r²SCAN gives monoclinic Ag7Ga6Te13 in No. 5 a bulk modulus B of 46 GPa.

r2SCANh predicts that triclinic Ag8CuMg15Ga7TiS32 in No. 1 has a calculated energy gap including spin-orbit interaction of 1.94 eV, a volumetric mass density of 3.37 g/cm3 and an E_hull (compound itself excluded from the hull) of 22 meV per atom.

r2SCAN+U gives triclinic CuSc2Ti5O14 in No. 2 (remark: the magnetic order is undecided) a magnetization M of 0.0 Bohr magnetons per atom.

r²SCAN gives orthorhombic RaSmCdPSe2 in No. 63 a formation energy from the elements of -1.6 eV/atom.

r2SCANh gives PaTa8V7O40 in Cm a magnetization M of 0.0 Bohr magnetons per atom.

r²SCAN gives an isolated O solute atom in rhombohedral Sc3HfN4 in No. 166 an enthalpy of solution of O substituting for N of -6.47 eV, an E_sol(O_N) at the solubility limit of -0.24 eV and a ΔV per O-for-N substitution of -1.1 Å3.

r²SCAN predicts that the (101) facet of tetragonal CsTaN2 in No. 122 (remark: may be polar) has a surface energy σ of 1.4 J/m2.

r2SCAN+rVV10 gives monoclinic aluminium monotelluride (AlTe) in No. 14 a mean atomic volume of 33 Å3/atom.